Computed values

SrLaGaZrO6 (P21) by HSEsol → volume per atom 12 Å³/atom
ThMo6Se8 (#148) by r2SCAN+rVV10 → volume per atom 20 Å³/atom
YHf2Ta6N10 (#6) by DFT (PBEsol) → volume per atom 12 Å³/atom
LuZn3AuO5 (R3m) by r2SCAN meta-GGA → volume per atom 13 Å³/atom
Na2Ti15N18 (P-31m) by r2SCAN meta-GGA → volume per atom 10 Å³/atom
Cr3Ge2O7Cl3 (#160) by r2SCAN+U+rVV10 → volume per atom 15 Å³/atom
Cs2RbYH5F (#107) by r2SCAN meta-GGA → volume per atom 23 Å³/atom
BiHf23O48 (#22) by r2SCAN meta-GGA → volume per atom 11 Å³/atom
Cu3Hg3Be3Al2BTe12 (#82) by r2SCAN meta-GGA → volume per atom 27 Å³/atom
CuZnF5 (P21/c) by r2SCAN+U → volume per atom 11 Å³/atom
InSe3 (#1) by r2SCAN+rVV10 → volume per atom 29 Å³/atom
Ta2VSe2S4 (#8) by r2SCAN+rVV10 → volume per atom 20 Å³/atom
Mg5RhPd5Pb (Pmmm) by r2SCAN meta-GGA → volume per atom 16 Å³/atom
Mg3Pt6HgGa2 (#123) by r2SCAN meta-GGA → volume per atom 15 Å³/atom
Mg2ZnO3 (#36) by HSE06 hybrid DFT → volume per atom 12 Å³/atom
CaB2C2 (Pbam) by HSE06 hybrid DFT → volume per atom 11 Å³/atom